Within r²SCAN with independent particles and HSE06's gap, at long wavelengths, Mg₃SeS₂ (space group Cmc2₁) (gap: HSE06, wavelength: 589, thickness: 500) is found to have a long-wave refractive index by independent particles of 2.01 and a long-wave birefringence by independent particles of 0.017.
Within r²SCAN, Eu₃InO (space group Pm3̄m) is found to have a density of 7.61 g/cm³, an energy above competing phases of -35 meV/atom, a cohesive energy of 3.88 eV/atom and a states at Fermi level of 1.55 per eV per atom.
Within r²SCAN, ordered Mg₀.₄Cd₀.₆Se (space group Cmc2₁) is found to have an electronic permittivity by r2SCAN of 5.33.
Within r²SCAN, Ba₃CaIr₂O₉ (space group P3̄m1) is found to have a volume of 14.0 Å³/atom.